{"formula": "InGaZnO4 in a low-density amorphous state at 5.53 g/cm³", "case": "O atom (bonded to 2 In and 2 Zn; 3.44 Å from the defect) at interstitial H (charge +1; as a hydroxyl; nearest metals In at 2.6 Å, In at 2.7 Å, Zn at 2.8 Å, Zn at 3.0 Å and In at 3.1 Å)", "xc": "HSE06 on r2SCAN geometries", "remark": "such values missed their lab check; a learned potential made the glass; the sign means little, as η is near 1", "quadrupole coupling C_Q of ¹⁷O [MHz]": -2.11}